MACE-MPA-0 (machine-learned potential) run on SrMn2As2 [P-3m1], Ge substituting for As, 1 in 12 (remark: not the ground state) finished: substitution energy = 0.87 eV
DFT-r2SCAN run on Ge5C [I-4m2], In substituting for C, 1 in 5 finished: substitution energy = -2.78 eV
DFT-r2SCAN run on Pb3ZrTi2O9 [Cm], Cl substituting for O (site 3 of 6), 1 in 18 (remark: doubtful: it includes the strain energy of another functional's geometry) finished: substitution energy = 3.08 eV
vdW-DF2 run on double perovskite Ba2CaIrO6, La dopant on a Ba site, substituted fraction x = 1/6 (remark: doubtful: it includes the strain energy of another functional's geometry) finished: substitution energy = -1.45 eV
DFT-r2SCAN run on CdHg2S3 [P3m1], In dopant on a Cd site, substituted fraction x = 1/4 (remark: doubtful: it includes the strain energy of another functional's geometry) finished: substitution energy = 0.35 eV
DFT-PBEsol run on TiP-type ZrAs [P63/mmc], P substituting for As (site 1 of 2), 1 in 16 finished: substitution energy = -0.79 eV
PBE+D3(BJ) run on WMoS2Se2 [P-6m2], Cr dopant on a W site, substituted fraction x = 1/4 (remark: doubtful) finished: substitution energy = 0.28 eV
DFT-PBEsol run on Hf2Sn2S7Te [Cm], Sc dopant on a Hf site, substituted fraction x = 1/4 finished: substitution energy = 0.16 eV
DFT-PBE run on InAg3O2 [R-3m], Hg dopant on an In site, substituted fraction x = 1/4 finished: substitution energy = 0.63 eV
PET-OMAD-S (machine-learned potential) run on SnCdSeTe [R3m], Sb substituting for Sn, 1 in 7 (remark: doubtful: it includes the strain energy of another functional's geometry) finished: substitution energy = 0.51 eV
DFT-r2SCAN run on C15 HfFe2 [Fd-3m], Zn substituting for Fe, 1 in 16 (remark: doubtful: it includes the strain energy of another functional's geometry) finished: substitution energy = 0.66 eV
SCAN run on Ge2SiC3 [Cm], In substituting for Ge (3-fold site), 1 in 12 (remark: doubtful: it includes the strain energy of another functional's geometry) finished: substitution energy = 1.36 eV
DFT-PBE run on spinel germanium nitride, Si dopant on a Ge site (4-fold site), substituted fraction x = 1/12 (remark: doubtful: it includes the strain energy of another functional's geometry) finished: substitution energy = -1.74 eV
PET-MAD-S 1.6+D3(BJ) (machine-learned potential) run on cubic indium nitride, C dopant on a N site, substituted fraction x = 1/16 finished: substitution energy = 3.11 eV
DFT-PBEsol run on delafossite PtCoO2, Ag dopant on a Co site, substituted fraction x = 1/7 finished: substitution energy = 4.36 eV
DFT-PBEsol run on CaCu5-type YNi5, Hf dopant on an Y site, substituted fraction x = 1/6 finished: substitution energy = 0.12 eV
DFT-PBEsol run on KPd2O3 [R-3m], Ba dopant on a K site, substituted fraction x = 1/8 finished: substitution energy = -1.67 eV
PBEsol+D3 run on ilmenite-type ZnSnO3 [R-3], Ga substituting for Zn, 1 in 8 (remark: doubtful: it includes the strain energy of another functional's geometry) finished: substitution energy = -0.14 eV
DFT-r2SCAN run on vacancy-ordered double perovskite cesium tellurium chloride [Fm-3m], In dopant on a Te site, substituted fraction x = 1/4 finished: substitution energy = -1.53 eV
DFT-r2SCAN run on WMo2 [P-3m1], Zr dopant on a W site, substituted fraction x = 1/9 finished: substitution energy = -0.05 eV
DFT-PBE run on InGaAlP3 [P3m1], Mg dopant on an In site, ε_biaxial = +1%, strain plane (0001) in the ordered-cell basis, doping level 1/4 (remark: doubtful: it includes the strain energy of another functional's geometry) finished: substitution energy = 0.07 eV
DFT (LDA) run on cubic perovskite cesium cadmium fluoride [Pm-3m], In dopant on a Cd site, substituted fraction x = 1/7 (remark: doubtful: it includes the strain energy of another functional's geometry) finished: substitution energy = 0.02 eV
DFT-PBEsol run on trigonal lithium niobate, Co dopant on a Li site, substituted fraction x = 1/8 finished: substitution energy = 3.83 eV
r²SCAN+D3(BJ) run on Hf3S5Se [P3m1], As substituting for S (site 1 of 5), 1 in 20 finished: substitution energy = 2.96 eV